Simulation summary

Compound; Symmetry; Case; Method; Remark; Work function [eV]
tetragonal SrScSn (100); P4/nmm; 7.2 Å slab; MS1; -; 3.11
HfTiTaPd; P4mm; (110) surface, 9.1 Å film; HSE06; -; 4.12
rhombohedral CaPd₄Ga₂Al (10-10); R-3m; 3.7 Å slab; PBEsol; -; 3.48
tetragonal CaAg₂Zn₂ (100); I4/mmm; 8.2 Å slab; PBEsol; -; 3.87
hexagonal CaCu₂Ge (10-10); P6₃/mmc; 7.1 Å slab; r2SCAN+SOC; doubtful; 3.35
tetragonal CaRh₂GaGe (100); P4/nmm; 6.2 Å slab; vdW-DF; -; 3.79
tetragonal Sr₂SnSb₂ (100); P4/mbm; 8.2 Å slab; r2SCAN+SOC; -; 2.66
tetragonal Ti₃Cu (110); P4/mmm; 4.0 Å slab; HSE06; -; 4.20
Ta₂CS₂; -; Nb-for-Ta substitution (Nb_Ta) in a sheet, 1-in-14 replacement; r2SCAN; -; 5.52
orthorhombic Y₃Pt (001); Pnma; 12.9 Å slab; r2SCAN+rVV10; -; 3.47
U3Si; I4/mcm; (101) surface, 7.3 Å film; PBEsol+SOC; -; 3.52
tetragonal Zr₃S (110); I-4; 15.2 Å slab; mBEEF; -; 3.15
cubic WCr (110); Pm-3m; 6.4 Å slab; HSE06; -; 4.86
fluorite-type PtIn₂ (311); -; 9.6 Å slab; LDA; -; 4.45
rhombohedral TiMoC₂ (10-10); R-3m; 3.5 Å slab; HSE06; -; 3.76
L12 CrPt₃ (311); -; 7.0 Å slab; vdW-DF-cx; -; 5.11